Simulation summary

With DFT-PBEsol, we obtain for Bi2CoO6Ru (space group C2/m, monoclinic) a net spin moment of 0.1 μB per atom. Calculations on LaNbO6Sr2 (space group C2/m, monoclinic) with evGW+BSE (remark: doubtful) yield a ground-state direct-exciton binding energy of 1.012 eV, a first bright exciton energy E_X of 4.890 eV and a BSE refractive index at 589 nm of 2.045.